Formula; Symmetry; System; Method; Remark; Result; experimental value
wurtzite GaN; P63mc; -2% biaxial strain in the (0001) plane; GFN1-xTB (tight binding); -; "strain energy Es 7.234 meV atom⁻¹; average of the two in-plane principal stresses (tension taken as positive) -4.614 GPa"; -
Ta3V3GaGe; No. 146; external pressure of 5 GPa; GGA-PBE; -; electronic DOS in a window of about ±0.2 eV centered on the Fermi energy 1.475 states/eV per atom; -
ordered Zr0.5Ti0.5Ge; No. 51; [010], [001] shear strain component = +1.5%; GGA-PBE; -; "electronic DOS in a window of about ±0.2 eV centered on the Fermi energy 0.487 states/eV per atom; strain energy Es 0.368 meV atom⁻¹; shear stress σs 0.405 GPa"; -
ordered CGe0.5Si2.5; No. 8; -; GGA-PBEsol; -; average C-site bond length (4 nearest neighbors) 1.905 angstrom; -
TaSTe; No. 216; -; AM05; doubtful; electronic DOS in a window of about ±0.4 eV centered on the Fermi energy 0.624 states/eV per atom; -
Ir2Pb2O7; No. 227; (111) biaxial strain, ε = +2%; PET-OMat-S+D3(BJ) (machine-learned potential); -; average volume per atom 12.9 Å³/atom; -
Sb2GaPAs2; No. 44; -; PBE+D3(BJ); -; electronic DOS in a window of about ±0.2 eV centered on the Fermi energy 0.265 states/eV per atom; -
bcc Ni; -; -; DFT-LDA; -; "electronic DOS in a window of about ±0.2 eV centered on the Fermi energy 1.831 states/eV per atom; average band velocity magnitude at EF 2.915 10⁵ m/s"; -
ordered YIn0.5Ga0.5O3; No. 187; -; MS2; -; calculated Eg 2.59 eV; -
Co3Fe; No. 221; -; GGA-PBEsol; -; "density 9.106 g/cm³; average nearest-neighbor distance 2.466 angstrom; a-axis length 3.488 angstrom; average Co-site bond length (12 nearest neighbors) 2.466 angstrom"; -
wurtzite CdS; No. 186; -; r2SCAN meta-GGA; -; hole effective mass (harmonic mean over directions) 0.404 m₀; hole mass = 0.8 m_e (density-of-states)
NaAlTe2; I4/mcm; -1% biaxial strain in the (001) plane; GGA-PBEsol; -; average volume per atom 27.5 Å³/atom; -